[DFT-r2SCAN] Ga vacancy near the interface between Al2O3 and As-terminated In0.5Ga0.5As(001), 5.4 Å deep in In0.5Ga0.5As, measured from interface 1 (upper As-terminated (001) face of In0.5Ga0.5As against Al2O3), 4 As neighbours (remark: one site in one model; one charge is only metastable; the defect moves or rebonds away from this site; the same calculation in HSE06 missed its lab check): thermodynamic charge-state transition energy (+3/+2) from the valence band top of In0.5Ga0.5As = -0.12 eV, thermodynamic charge-state transition energy (+3/+1) from the valence band top of In0.5Ga0.5As = -0.31 eV, thermodynamic charge-state transition energy (+2/+1) from the valence band top of In0.5Ga0.5As = -0.50 eV, thermodynamic charge-state transition energy (+1/-3) from the valence band top of In0.5Ga0.5As = 0.34 eV